Crystal & Symmetry & Method & Formation energy [eV per atom] \\
\hline
SrPb4Se4S & Immm & HSE06 hybrid DFT & -0.93 \\